| crystal | symmetry | case | method | remark | surface formation energy [J/m^2] |
|---|---|---|---|---|---|
| Cu2Sn3 | R-3c | (0001) surface, 10.5 Å film | DFT (PBEsol) | - | 0.97 |
| intermetallic Ti2RuAl3 | P63/mmc, no. 194 | (10-10) face, film thickness 13.2 Å | hybrid DFT (HSE06) | doubtful: it includes the strain energy of another functional's geometry | 1.74 |
| Pb4CdS5 (lead cadmium sulfide) | Immm, no. 71 | (100) face, film thickness 6.1 Å | HISS | doubtful: it includes the strain energy of another functional's geometry | 0.74 |
| LaGa2Si2 (lanthanum gallium silicide) | P-3m1, no. 164 | (11-20) face, film thickness 12.8 Å | r2SCAN+SOC | - | 0.91 |
| Ga3P2As | Cc, no. 9 | (010) face, film thickness 5.8 Å | DFT (r2SCAN) | - | 0.87 |
| intermetallic Sr6Pt2Pd | P-31m, no. 162 | (10-10) face, film thickness 12.7 Å | DFT (LDA) | doubtful: it includes the strain energy of another functional's geometry | 0.86 |
| intermetallic Nb3Cr | Fm-3m, no. 225 | (110) face, film thickness 6.7 Å | SOGGA | - | 2.67 |
| YPdGe2 (yttrium palladium germanide) | Cmcm, no. 63 | (001) face, film thickness 8.5 Å | mBEEF | doubtful: it includes the strain energy of another functional's geometry | 0.93 |
| intermetallic Zr5VRu4 | P4/mmm, no. 123 | (101) face, film thickness 12.7 Å | hybrid DFT (HSE06) | doubtful: it includes the strain energy of another functional's geometry | 2.02 |
| intermetallic Fe7Co2 | P-3m1, no. 164 | (10-10) face, film thickness 13.7 Å | DFT (r2SCAN) | - | 2.80 |
| intermetallic ZrAu2Al2 | P4/nmm, no. 129 | (100) face, film thickness 6.1 Å | DFT (PBEsol) | - | 1.53 |
| Pt2Al3 | P-3m1 | (11-20) surface, 6.3 Å film | MEAM (force field) | - | 1.16 |
| GdNiO3 (gadolinium nickel oxide) | Pnma, no. 62 | (100) face, film thickness 10.9 Å | DFT (PBEsol) | - | 1.26 |
| CaSn2S3 (calcium tin sulfide) | I4/mmm, no. 139 | (110) face, film thickness 11.4 Å | hybrid DFT (HSE06) | doubtful: the reference from which the result counts may be unsound | 0.04 |
| LiP (lithium phosphide) | P21/c, no. 14 | (010) face, film thickness 9.8 Å | DFT (r2SCAN) | - | 0.77 |
| FePdNi | I4mm | (100) surface, 5.2 Å film | hybrid DFT (HSE06) | doubtful: it includes the strain energy of another functional's geometry | 1.59 |
| intermetallic TiNbMoCo | Imm2, no. 44 | (010) face, film thickness 8.5 Å | hybrid DFT (HSE06) | doubtful: it includes the strain energy of another functional's geometry | 2.45 |
| intermetallic Y4IrAg3 | P4/mmm, no. 123 | (110) face, film thickness 12.4 Å | PET-OMat-S (machine-learned potential) | - | 0.85 |
| intermetallic IrRhNi2Al4 | P4/mmm, no. 123 | (110) face, film thickness 4.1 Å | DFT (LDA) | doubtful: it includes the strain energy of another functional's geometry | 2.32 |
| AuGaTe3 (gold gallium telluride) | P-1, no. 2 | (001) face, film thickness 12.5 Å | DFT (LDA) | doubtful: it includes the strain energy of another functional's geometry | 0.35 |
| BaSr2RhO5 | Immm | (100) surface, 7.6 Å film | DFT (r2SCAN) | - | 1.04 |
| YRhGe (yttrium rhodium germanide) | Pnma, no. 62 | (110) face, film thickness 9.1 Å | MACE-MPA-0 (machine-learned potential) | doubtful: the cells may differ in a second way, such as a distortion that only some of them made, so their differences needn't come from the stated change | 1.46 |
| intermetallic MnGa12 | Im-3, no. 204 | (001) face, film thickness 11.2 Å | DFT (PBEsol) | - | 0.80 |
| Y2NiP | Amm2 | (110) surface, 8.3 Å film | SevenNet-0 (machine-learned potential) | - | 0.85 |
| ZrMo2SiC4 | P3m1 | (11-20) surface, 5.1 Å film | DFT (r2SCAN) | - | 2.06 |
| V2Au3 | P4/nmm | (110) surface, 9.3 Å film | DFT (PBEsol) | not the ground state | 1.49 |
| LiBi3O4At2 | Amm2 | (110) surface, 7.9 Å film | PET-MAD-S 1.6+D3(BJ) (machine-learned potential) | - | 0.63 |
| intermetallic TaWMo | I4mm, no. 107 | (110) face, film thickness 13.5 Å | r2SCAN+SOC | - | 3.18 |
| Sr2OTe | Cmcm, no. 63 | (110) face, film thickness 12.2 Å | DFT (LDA) | doubtful: it includes the strain energy of another functional's geometry | 0.72 |
| Fr2MoOCl5 | I4mm, no. 107 | (100) face, film thickness 7.3 Å | PBEsol+SOC | doubtful: it includes the strain energy of another functional's geometry | 0.08 |
| SrRuIrSi2 (strontium ruthenium iridium silicide) | I-4m2, no. 119 | (100) face, film thickness 12.5 Å | HSEsol | doubtful: it includes the strain energy of another functional's geometry | 2.08 |
| InAlSe2 | P-1 | (110) surface, 14.1 Å film | DFT (PBEsol) | - | 0.37 |